Calculated properties

crystal	space group	method	result
orthorhombic Ti$_2$ReB$_3$	#62	r²SCAN	density ρ 8.66 g/cm^3; ΔE vs. competing phases 74 meV per atom; E$_{coh}$ 6.78 eV/atom; DOS(E$_F$) 0.25 per eV per atom
Zr3Cu5	Fmm2	r²SCAN	density ρ 7.70 g/cm^3; ΔE vs. competing phases 75 meV per atom; E$_{coh}$ 4.67 eV/atom; DOS(E$_F$) 0.65 per eV per atom
triclinic Mn$_4$O$_5$(OH)$_3$	#1	r2SCAN+U	density ρ 4.50 g/cm^3; ΔE vs. competing phases 21 meV per atom
hexagonal W$_3$O$_4$Se$_2$	#176	r2SCAN+rVV10	density ρ 9.28 g/cm^3; E$_{coh}$ 6.24 eV/atom
IrP2O5	P-1	r2SCAN+rVV10	density ρ 5.40 g/cm^3; ΔE vs. competing phases 152 meV per atom; E$_{coh}$ 5.36 eV/atom
triclinic NiSb$_2$Te$_5$	#1	r2SCAN+rVV10	density ρ 6.49 g/cm^3; ΔE vs. competing phases 25 meV per atom; E$_{coh}$ 3.02 eV/atom; DOS(E$_F$) 0.26 per eV per atom
Mn2CdSn	I4/mmm	r2SCAN+rVV10	density ρ 7.97 g/cm^3; E$_{coh}$ 2.92 eV/atom; DOS(E$_F$) 0.608 per eV per atom
tetragonal Au$_2$Sn$_2$O$_3$	#129	r2SCAN+rVV10	density ρ 11.52 g/cm^3; ΔE vs. competing phases 251 meV per atom; E$_{coh}$ 4.33 eV/atom; DOS(E$_F$) 0.17 per eV per atom
tetragonal Ni$_2$Pd$_6$Ag	#139	r²SCAN	density ρ 11.16 g/cm^3; ΔE vs. competing phases 4 meV per atom; E$_{coh}$ 4.12 eV/atom; DOS(E$_F$) 0.68 per eV per atom
double perovskite CaMnTi$_2$O$_6$	#105	r2SCAN+U	density ρ 4.41 g/cm^3; ΔE vs. competing phases 14 meV per atom
monoclinic Ga$_2$AlB$_3$	#12	r²SCAN	density ρ 4.38 g/cm^3; ΔE vs. competing phases 86 meV per atom; E$_{coh}$ 4.59 eV/atom; DOS(E$_F$) 0.22 per eV per atom
monoclinic Fe$_2$Ga$_2$Te$_5$	#5	r2SCAN+rVV10	density ρ 5.78 g/cm^3; ΔE vs. competing phases 26 meV per atom; E$_{coh}$ 3.39 eV/atom
MnAl2Sn	P42/mnm	r²SCAN	density ρ 5.19 g/cm^3; ΔE vs. competing phases 257 meV per atom; E$_{coh}$ 3.36 eV/atom; DOS(E$_F$) 0.23 per eV per atom
triclinic Ti$_2$SeS$_2$	#2	r2SCAN+rVV10	density ρ 4.38 g/cm^3; ΔE vs. competing phases -4 meV per atom; E$_{coh}$ 5.32 eV/atom; DOS(E$_F$) 0.48 per eV per atom
V3Cu2	I4/mmm	r²SCAN	density ρ 7.28 g/cm^3; E$_{coh}$ 4.36 eV/atom; DOS(E$_F$) 0.624 per eV per atom
monoclinic Ba$_3$Sn$_3$Bi$_4$	#11	r²SCAN	density ρ 7.30 g/cm^3; ΔE vs. competing phases 30 meV per atom; E$_{coh}$ 3.17 eV/atom; DOS(E$_F$) 0.09 per eV per atom